When a Cr dopant on an Al site in aluminum nitride (charge +1, spin 1, about C3v symmetry, nucleus: Al with 4 N at 1.88 to 1.93 Å, 3.11 Å from the atom with the most spin, mean of 3 alike) is calculated with HSE06 (remark: the isotropic part lacks core polarization), the principal ²⁷Al hyperfine value (smallest in size) is 4.47 MHz, the principal ²⁷Al hyperfine value (middle in size) is 4.70 MHz and the principal ²⁷Al hyperfine value (largest in size) is 7.30 MHz.

When an Y dopant on an Al site neighboring an Al vacancy defect in alpha-alumina (charge 0, spin 1/2, about C1 symmetry, nucleus: Al with 6 O at 1.83 to 1.98 Å, 1.98 Å from the atom with the most spin) is calculated with HSE06 (remark: a lower, rearranged state exists; the isotropic part lacks core polarization), the principal ²⁷Al hyperfine value (smallest in size) is -10.3 MHz, the principal ²⁷Al hyperfine value (middle in size) is -13.2 MHz and the principal ²⁷Al hyperfine value (largest in size) is -13.3 MHz.